DFT results

compound, symmetry, method, valence-band spin splitting Δ_v [meV], spin splitting of the conduction band [meV]
AlMgLiF6, P321, r2SCAN + spin-orbit coupling, 15, 0.00